Relaxed structures from a DFT study of these cases:
- (cyclopentadienyl)indium adsorbed on a full inhibitor layer of butanethiol (bound by BuSH → C4H9S* + ½ H2; 5.9 per nm²) on bare Mo(110)
- the reaction [C4H9S]* + InCp → C5H5* + [C4H9S]In (InCp = (cyclopentadienyl)indium) at a full inhibitor layer of butanethiol (bound by BuSH → C4H9S* + ½ H2; 5.9 per nm²) on bare Mo(110)
- the reaction InCp → In* + C5H5* (InCp = (cyclopentadienyl)indium) at a full inhibitor layer of butanethiol (bound by BuSH → C4H9S* + ½ H2; 5.9 per nm²) on bare Mo(110)
- the reaction InCp → C5H4In* + H* (by C-H scission; InCp = (cyclopentadienyl)indium) at a full inhibitor layer of butanethiol (bound by BuSH → C4H9S* + ½ H2; 5.9 per nm²) on bare Mo(110)
- (cyclopentadienyl)indium adsorbed on a full inhibitor layer of butanethiol (bound by BuSH → C4H9S* + ½ H2; 5.9 per nm²), less one molecule per cell, on bare Mo(110)
- the reaction [C4H9S]* + InCp → C5H5* + [C4H9S]In (InCp = (cyclopentadienyl)indium) at a full inhibitor layer of butanethiol (bound by BuSH → C4H9S* + ½ H2; 5.9 per nm²), less one molecule per cell, on bare Mo(110)
- the reaction InCp → C5H4In* + H* (by C-H scission; InCp = (cyclopentadienyl)indium) at a full inhibitor layer of butanethiol (bound by BuSH → C4H9S* + ½ H2; 5.9 per nm²), less one molecule per cell, on bare Mo(110)

They can include metastable forms and reference structures, such as a clean host or a free molecule. Learned potentials proposed many of the starting structures, and made any amorphous part.

A slab (C37H77InMo88S8), relaxed in r2SCAN+rVV10 with the first 44 atoms held:
211
Lattice="12.9631 0 0 -6.1003 11.8623 0 0 0 30" pbc="T T F"
Mo 6.482 0 6
Mo 9.15 0.539 6
Mo 11.819 1.078 6
Mo 1.525 1.618 6
Mo 4.194 2.157 6
Mo 6.863 2.696 6
Mo 9.532 3.235 6
Mo -0.762 3.774 6
Mo 1.906 4.314 6
Mo 4.575 4.853 6
Mo 7.244 5.392 6
Mo -3.05 5.931 6
Mo -0.381 6.47 6
Mo 2.288 7.01 6
Mo 4.957 7.549 6
Mo 7.625 8.088 6
Mo -2.669 8.627 6
Mo 0 9.166 6
Mo 2.669 9.706 6
Mo 5.338 10.245 6
Mo -4.957 10.784 6
Mo -2.288 11.323 6
Mo 0 0 8.223
Mo 2.669 0.539 8.223
Mo 5.338 1.078 8.223
Mo 8.007 1.618 8.223
Mo 10.676 2.157 8.223
Mo 0.381 2.696 8.223
Mo 3.05 3.235 8.223
Mo 5.719 3.774 8.223
Mo 8.388 4.314 8.223
Mo -1.906 4.853 8.223
Mo 0.763 5.392 8.223
Mo 3.431 5.931 8.223
Mo 6.1 6.47 8.223
Mo 8.769 7.01 8.223
Mo -1.525 7.549 8.223
Mo 1.144 8.088 8.223
Mo 3.813 8.627 8.223
Mo 6.482 9.166 8.223
Mo -3.813 9.706 8.223
Mo -1.144 10.245 8.223
Mo 1.525 10.784 8.223
Mo 4.194 11.323 8.223
Mo 11.797 1.086 10.426
Mo 1.541 1.595 10.427
Mo 4.206 2.157 10.45
Mo 6.845 2.701 10.433
Mo 9.539 3.213 10.424
Mo -0.769 3.772 10.433
Mo 1.896 4.324 10.437
Mo 9.887 5.956 10.425
Mo 4.948 7.56 10.442
Mo -2.678 8.629 10.439
Mo 0.391 11.842 10.439
Mo 9.16 0.536 10.48
Mo 4.59 4.865 10.487
Mo 7.238 5.386 10.456
Mo -0.381 6.47 10.462
Mo 2.275 7.001 10.501
Mo 7.597 8.087 10.468
Mo 0.002 9.163 10.471
Mo 2.668 9.702 10.454
Mo 5.335 10.25 10.461
Mo -4.945 10.792 10.451
Mo -2.289 11.323 10.45
Mo -1.946 4.806 12.532
Mo 5.341 1.085 12.567
Mo 8.027 1.605 12.588
Mo 0.403 2.654 12.56
Mo 3.018 3.217 12.559
Mo 8.391 4.294 12.552
Mo 3.396 5.924 12.647
Mo -1.597 7.6 12.623
Mo 3.86 8.632 12.621
Mo 6.525 9.188 12.63
Mo -3.802 9.707 12.587
Mo 4.218 11.355 12.65
Mo -6.095 11.854 12.588
Mo 2.689 0.532 12.681
Mo 10.703 2.196 12.721
Mo 5.672 3.737 12.734
Mo 0.745 5.316 12.749
Mo 6.085 6.493 12.739
Mo 8.824 7.001 12.672
Mo 1.219 8.027 12.682
Mo -1.105 10.22 12.663
Mo 1.466 10.771 12.654
H -0.176 6.803 13.441
S 4.339 2.375 14.43
S -0.76 3.796 14.363
S 7.048 5.009 14.387
S -4.691 11.201 14.433
S 9.437 1.077 14.465
C 1.727 6.179 14.463
S 5.374 8.104 14.495
S -2.772 6.923 14.706
S 0.081 10.342 14.801
H 3.468 4.846 14.917
In 2.739 9.598 15.102
C 2.924 5.752 15.153
H 0.211 7.652 15.222
H 6.378 0.813 15.284
C 1.221 7.271 15.266
H 5.774 10.104 15.745
H 1.784 1.233 15.847
H -2.486 9.112 15.751
H 7.13 8.975 15.89
C -0.062 11.829 15.884
H 9.75 2.917 15.955
H 4.895 4.087 16.015
H 7.47 6.709 15.957
C 6.045 9.065 15.964
H 4.97 0.084 16.072
C 1.359 0.251 16.063
C 9.445 1.886 16.135
H 5.99 2.709 16.14
C 4.94 3.003 16.104
H -0.652 5.383 16.103
C 7.071 5.704 16.101
C -2.896 8.155 16.085
H 0.287 0.372 16.242
H 1.418 3.865 16.161
C -0.664 4.292 16.154
C 3.113 6.512 16.311
H -3.96 8.293 16.3
H 8.394 1.892 16.43
H 6.019 5.787 16.38
C 2.078 7.463 16.399
H -1.599 3.971 16.617
C 0.57 3.753 16.844
H 8.931 4.931 16.822
H 11.356 1.308 16.934
H 1.791 11.524 16.903
H 0.449 2.683 17.044
H 10.094 0.099 17.133
C 7.881 4.957 17.135
H 3.881 6.351 17.056
H -1.09 7.584 17.098
H -2.984 11.401 17.083
C 10.293 1.178 17.171
H 3.118 2.788 17.215
H 7.545 3.92 17.223
C -4.07 11.424 17.229
C 0.741 11.721 17.164
C 4.18 2.551 17.33
C -2.168 7.606 17.301
H 1.82 8.022 17.292
C 5.512 8.625 17.312
H 4.425 8.756 17.334
H -4.39 10.38 17.279
H 4.256 1.467 17.459
H -2.465 6.563 17.465
H 5.704 7.562 17.474
H 0.136 9.714 17.634
H 6.83 0.841 17.66
H 0.94 5.566 17.927
C 0.867 4.497 18.146
C 0.283 10.665 18.158
H 5.989 10.49 18.271
H 8.054 6.708 18.368
H -2.215 9.462 18.373
C 1.682 0.266 18.54
H 2.019 1.305 18.493
H 1.858 4.198 18.504
H 4.56 4.33 18.476
C 7.746 5.663 18.484
H 7.222 9.255 18.455
C 6.138 9.419 18.452
H 0.591 0.31 18.624
C 9.991 1.71 18.57
H 10.269 2.767 18.623
H 5.825 3.121 18.596
C 4.736 3.252 18.573
C -2.432 8.41 18.566
H -0.694 10.949 18.563
H 8.907 1.674 18.729
H 6.687 5.687 18.767
H -3.5 8.365 18.81
H -1.152 4.608 18.935
H 2.254 10.163 18.883
C -0.165 4.251 19.238
H 9.617 4.984 19.341
C 1.291 10.492 19.286
H -0.253 3.184 19.464
H -0.545 7.931 19.511
H 11.771 0.959 19.561
C 8.555 5.009 19.594
C 10.686 0.933 19.679
H -2.756 11.381 19.722
H 4.276 11.748 19.671
H 8.232 3.978 19.761
C -1.612 7.92 19.751
C 5.562 9.034 19.807
H 4.481 9.193 19.832
H 1.462 11.438 19.809
C -3.845 11.456 19.778
C 4.146 2.744 19.881
H 3.063 2.88 19.913
H -4.235 10.442 19.894
H 4.348 1.678 20.011
H -1.876 6.894 20.014
H 5.744 7.977 20.02
H 0.963 9.758 20.023
H 0.098 4.77 20.163
H 8.45 5.552 20.535
H -1.765 8.544 20.635
H 6.006 9.621 20.613
H 2.009 0.155 20.682
H 10.451 1.345 20.662
H 4.572 3.271 20.737

A slab (C32H72Mo88S8), relaxed in r2SCAN+rVV10 with the first 44 atoms held:
200
Lattice="12.9631 0 0 -6.1003 11.8623 0 0 0 27.5" pbc="T T F"
Mo 6.482 0 6
Mo 9.15 0.539 6
Mo 11.819 1.078 6
Mo 1.525 1.618 6
Mo 4.194 2.157 6
Mo 6.863 2.696 6
Mo 9.532 3.235 6
Mo -0.762 3.774 6
Mo 1.906 4.314 6
Mo 4.575 4.853 6
Mo 7.244 5.392 6
Mo -3.05 5.931 6
Mo -0.381 6.47 6
Mo 2.288 7.01 6
Mo 4.957 7.549 6
Mo 7.625 8.088 6
Mo -2.669 8.627 6
Mo 0 9.166 6
Mo 2.669 9.706 6
Mo 5.338 10.245 6
Mo -4.957 10.784 6
Mo -2.288 11.323 6
Mo 0 0 8.223
Mo 2.669 0.539 8.223
Mo 5.338 1.078 8.223
Mo 8.007 1.618 8.223
Mo 10.676 2.157 8.223
Mo 0.381 2.696 8.223
Mo 3.05 3.235 8.223
Mo 5.719 3.774 8.223
Mo 8.388 4.314 8.223
Mo -1.906 4.853 8.223
Mo 0.763 5.392 8.223
Mo 3.431 5.931 8.223
Mo 6.1 6.47 8.223
Mo 8.769 7.01 8.223
Mo -1.525 7.549 8.223
Mo 1.144 8.088 8.223
Mo 3.813 8.627 8.223
Mo 6.482 9.166 8.223
Mo -3.813 9.706 8.223
Mo -1.144 10.245 8.223
Mo 1.525 10.784 8.223
Mo 4.194 11.323 8.223
Mo 9.154 0.542 10.446
Mo 11.804 1.09 10.424
Mo 1.534 1.596 10.441
Mo 6.832 2.715 10.427
Mo 9.545 3.218 10.429
Mo 1.887 4.314 10.437
Mo 4.948 7.572 10.439
Mo 5.347 10.239 10.45
Mo -2.301 11.33 10.431
Mo 0.388 11.841 10.432
Mo 4.196 2.16 10.46
Mo -0.771 3.774 10.461
Mo 4.577 4.872 10.505
Mo 7.241 5.39 10.456
Mo 9.899 5.95 10.454
Mo -0.376 6.463 10.473
Mo 2.287 7 10.458
Mo 7.594 8.085 10.481
Mo -2.67 8.613 10.458
Mo 0.008 9.158 10.468
Mo 2.654 9.714 10.452
Mo -4.944 10.783 10.46
Mo 7.997 1.599 12.545
Mo 5.338 1.057 12.584
Mo 0.375 2.653 12.585
Mo 3.024 3.233 12.606
Mo 8.402 4.287 12.562
Mo -1.919 4.801 12.597
Mo 0.779 5.402 12.649
Mo 3.375 5.899 12.595
Mo 1.145 8.062 12.645
Mo 3.804 8.608 12.587
Mo -3.798 9.693 12.597
Mo -1.127 10.222 12.586
Mo 4.228 11.309 12.578
Mo -6.09 11.854 12.592
Mo 2.68 0.533 12.696
Mo 10.657 2.126 12.676
Mo 6.124 6.479 12.742
Mo 8.833 7.007 12.683
Mo -1.536 7.549 12.682
Mo 6.486 9.157 12.65
Mo 1.537 10.79 12.676
Mo 5.659 3.743 12.75
S 9.309 0.823 14.391
S 4.364 2.303 14.432
S -0.444 4.026 14.397
S 7.049 4.986 14.395
S -4.721 11.178 14.444
S 5.176 8.023 14.493
S 0.251 9.666 14.481
S -2.76 6.876 14.718
H 1.7 5.595 15.508
H 0.222 11.783 15.55
H -2.472 9.101 15.676
H 9.272 2.71 15.806
H 5.587 9.982 15.804
H 1.622 1.171 15.948
H 6.931 8.835 15.936
H 6.039 2.893 16.016
H 7.325 6.662 16.025
C 5.843 8.933 15.984
C 0.25 10.779 15.985
C 1.237 0.159 16.108
C 9.274 1.646 16.055
C 4.951 2.872 16.114
H 2.062 3.97 16.057
C -0.016 4.495 16.148
C 7.046 5.613 16.136
C -2.854 8.151 16.059
H 4.581 3.896 16.207
H 0.157 0.224 16.263
C 1.451 4.854 16.281
H -3.913 8.281 16.303
H -0.67 5.342 16.37
H 2.349 10.786 16.436
H 8.302 1.388 16.488
H 11.363 1.549 16.508
H 6.002 5.561 16.451
H -0.71 10.578 16.471
H 8.998 4.971 16.737
H -0.304 3.641 16.767
H 1.926 8.504 16.938
C 1.399 10.59 16.947
C 10.41 1.297 16.989
H -1.02 7.531 16.97
H 4.82 0.973 17.105
C 7.97 4.924 17.115
H -3.105 11.324 17.139
H 10.427 0.218 17.19
H 7.712 3.866 17.217
H -4.484 10.248 17.244
C 4.525 2.012 17.281
C -2.073 7.638 17.257
C 5.284 8.421 17.299
H 4.208 8.609 17.34
C -4.193 11.302 17.258
H 3.433 2.019 17.375
H 5.411 7.337 17.363
H -2.423 6.628 17.505
H 2.87 5.729 17.625
C 1.435 9.217 17.608
C 1.817 5.421 17.653
H 0.412 8.854 17.734
H 1.298 11.361 17.727
H 1.239 6.336 17.826
H 10.238 3.149 18.043
C 10.248 2.082 18.288
H 8.115 6.679 18.347
H 7.076 8.973 18.334
H -1.798 9.517 18.278
H 6.256 2.516 18.447
C 7.861 5.619 18.472
C -2.195 8.517 18.494
C 5.994 9.071 18.487
H 5.789 10.148 18.49
H 0.399 0.088 18.623
C 1.491 0.06 18.589
H 1.814 1.107 18.617
C 5.167 2.513 18.575
H 2.12 3.508 18.633
H 9.26 1.861 18.711
H 4.876 3.558 18.74
H -3.255 8.663 18.723
C 1.598 4.453 18.81
H 6.811 5.596 18.79
H -0.651 2.061 18.947
H 0.538 4.225 18.946
H 3.092 9.759 18.897
C 2.122 9.259 18.965
C 11.32 1.811 19.33
H 9.783 5.022 19.284
H 2.287 8.259 19.373
H -0.426 7.77 19.513
H 5.086 0.629 19.64
H 11.333 0.758 19.622
C 8.727 5.01 19.564
C -1.489 7.929 19.709
H 1.518 9.821 19.683
C 4.8 1.674 19.79
H 8.45 3.97 19.754
H 1.967 4.866 19.752
C 5.631 8.463 19.835
H -3.007 11.095 19.807
C -4.095 11.189 19.819
H 5.864 7.396 19.853
H -4.512 10.181 19.875
H 3.724 1.697 19.975
H -1.92 6.962 19.977
H 4.569 8.573 20.055
H 11.153 2.404 20.232
H 8.625 5.561 20.501
H -1.573 8.584 20.579
H 6.189 8.938 20.645
H 5.302 2.032 20.69
H -4.374 11.714 20.735

A slab (C33H68Mo88S7), relaxed in r2SCAN+rVV10 with the first 44 atoms held:
196
Lattice="12.9631 0 0 -6.1003 11.8623 0 0 0 30" pbc="T T F"
Mo 6.482 0 6
Mo 9.15 0.539 6
Mo 11.819 1.078 6
Mo 1.525 1.618 6
Mo 4.194 2.157 6
Mo 6.863 2.696 6
Mo 9.532 3.235 6
Mo -0.762 3.774 6
Mo 1.906 4.314 6
Mo 4.575 4.853 6
Mo 7.244 5.392 6
Mo -3.05 5.931 6
Mo -0.381 6.47 6
Mo 2.288 7.01 6
Mo 4.957 7.549 6
Mo 7.625 8.088 6
Mo -2.669 8.627 6
Mo 0 9.166 6
Mo 2.669 9.706 6
Mo 5.338 10.245 6
Mo -4.957 10.784 6
Mo -2.288 11.323 6
Mo 0 0 8.223
Mo 2.669 0.539 8.223
Mo 5.338 1.078 8.223
Mo 8.007 1.618 8.223
Mo 10.676 2.157 8.223
Mo 0.381 2.696 8.223
Mo 3.05 3.235 8.223
Mo 5.719 3.774 8.223
Mo 8.388 4.314 8.223
Mo -1.906 4.853 8.223
Mo 0.763 5.392 8.223
Mo 3.431 5.931 8.223
Mo 6.1 6.47 8.223
Mo 8.769 7.01 8.223
Mo -1.525 7.549 8.223
Mo 1.144 8.088 8.223
Mo 3.813 8.627 8.223
Mo 6.482 9.166 8.223
Mo -3.813 9.706 8.223
Mo -1.144 10.245 8.223
Mo 1.525 10.784 8.223
Mo 4.194 11.323 8.223
Mo 9.156 0.543 10.435
Mo 11.805 1.091 10.44
Mo 1.542 1.604 10.439
Mo 4.189 2.164 10.449
Mo 6.84 2.715 10.448
Mo 1.897 4.335 10.419
Mo 7.238 5.361 10.442
Mo 7.615 8.086 10.446
Mo -2.667 8.622 10.44
Mo 5.363 10.219 10.417
Mo 0.415 11.847 10.413
Mo 9.551 3.237 10.492
Mo -0.782 3.757 10.462
Mo 4.559 4.856 10.451
Mo 9.9 5.928 10.452
Mo -0.401 6.477 10.466
Mo 2.286 7.021 10.476
Mo 4.953 7.532 10.484
Mo 0.009 9.189 10.458
Mo 2.65 9.701 10.454
Mo -4.937 10.798 10.453
Mo -2.273 11.326 10.462
Mo 0.771 5.413 12.513
Mo 4.227 11.281 12.549
Mo 5.332 1.045 12.563
Mo 7.955 1.614 12.551
Mo 0.37 2.729 12.6
Mo 3.019 3.258 12.573
Mo 6.077 6.455 12.611
Mo 8.762 6.974 12.586
Mo -1.489 7.601 12.589
Mo 3.826 8.616 12.624
Mo 6.544 9.203 12.641
Mo -3.769 9.707 12.586
Mo -1.102 10.261 12.586
Mo -6.096 11.853 12.571
Mo 5.739 3.778 12.735
Mo 8.338 4.317 12.657
Mo 3.367 5.933 12.746
Mo 1.535 10.771 12.661
Mo 2.672 0.523 12.765
Mo 10.615 2.077 12.753
Mo -1.935 4.84 12.791
Mo 1.195 8.125 12.763
S 9.193 0.537 14.336
S 4.033 1.968 14.34
S -1.059 3.238 14.437
S -2.721 6.598 14.438
S 5.413 7.962 14.36
S -4.776 11.052 14.425
H 0.67 5.474 14.528
C 1.493 6.245 14.553
S 7.149 3.809 14.773
C 1.127 7.559 15.076
H 0.107 7.933 15.09
C 2.732 5.863 15.208
H 3.092 4.842 15.259
H 7.371 6.118 15.454
H 6.276 0.823 15.842
C 6.938 5.237 15.935
H -2.126 8.368 15.936
H 5.639 10.486 15.891
H 5.86 5.396 16.034
C 2.105 7.906 16.047
H 7.073 8.53 15.974
H -1.203 11.625 15.961
H 1.725 0.835 16.113
C 4.425 1.844 16.15
H 1.273 3.1 16.122
C 3.045 6.888 16.133
C -2.549 7.377 16.121
C 5.99 8.409 16.058
H 10.633 0.333 16.187
C 9.546 0.424 16.15
C -4.766 11.681 16.189
C -0.865 3.021 16.263
H 4.227 9.56 16.319
C 5.342 0.667 16.396
H -0.966 1.947 16.434
H 4.898 2.797 16.406
H -3.577 7.499 16.473
C 5.296 9.663 16.522
H 3.02 11.331 16.461
H -5.819 11.741 16.476
H 9.392 2.518 16.587
H 0.545 4.612 16.609
H 2.091 8.816 16.633
H 3.477 1.756 16.685
H -1.698 3.538 16.744
C 0.478 3.529 16.746
H -0.733 6.372 16.658
H 5.776 7.553 16.695
H 3.884 6.868 16.814
H -2.942 10.742 16.835
H 7.977 1.606 17.03
C 9.068 1.566 17.015
H 8.665 4.826 17.137
C -1.719 6.567 17.09
H -4.385 9.799 17.142
C -3.986 10.82 17.157
C 7.586 4.956 17.28
H -2.195 5.594 17.258
H 1.317 11.122 17.63
H 7.215 4.003 17.676
H -0.161 10.176 17.694
C 5.621 0.446 17.879
H 7.683 7.019 17.899
C 5.516 9.947 18.009
C 0.343 11.049 18.117
C 0.71 3.189 18.215
H 2.878 3.297 18.193
H -1.044 8.243 18.246
H 5.346 11.011 18.205
H 6.138 1.32 18.293
H 0.675 2.101 18.345
C 7.327 6.064 18.301
H 6.562 9.752 18.27
H 4.673 0.372 18.422
H 10.714 1.345 18.38
C 9.619 1.388 18.43
H 6.244 6.176 18.431
C -1.557 7.292 18.422
H 2.518 0.495 18.612
H 2.092 4.817 18.589
C -4.055 11.369 18.582
C 2.034 3.735 18.732
H 3.552 9.348 18.707
H 9.296 0.416 18.822
H -0.115 3.594 18.812
H -2.545 7.546 18.821
H 4.744 8.053 18.759
C 4.603 9.126 18.912
H -5.103 11.532 18.855
H 9.555 3.465 19.031
H 0.214 6.224 19.059
H 0.51 10.863 19.18
H -2.359 10.243 19.338
C 9.207 2.494 19.387
C -0.779 6.474 19.442
H 8.12 2.551 19.481
H 9.056 5.722 19.569
H -3.92 9.481 19.63
C -3.402 10.443 19.597
H -1.295 5.536 19.668
C 7.972 5.82 19.659
H 2.169 3.524 19.795
H 4.791 9.334 19.967
H 7.595 4.905 20.119
H 7.769 6.646 20.344
H 9.621 2.335 20.385
H -0.651 7.017 20.38
H -3.424 10.87 20.602

A molecule (C4H9InS), relaxed in r2SCAN+rVV10:
15
C4H9InS
C -0.228 -1.388 1.596
C -0.41 -0.57 0.325
C 0.621 0.541 0.187
C 0.43 1.414 -1.046
S 0.787 0.548 -2.63
H 0.758 -1.857 1.617
H -0.313 -0.759 2.485
H -0.974 -2.18 1.675
H -1.415 -0.129 0.313
H -0.343 -1.228 -0.547
H 0.568 1.187 1.072
H 1.627 0.11 0.169
H 1.097 2.276 -1.016
H -0.592 1.822 -1.046
In -1.613 0.213 -3.156
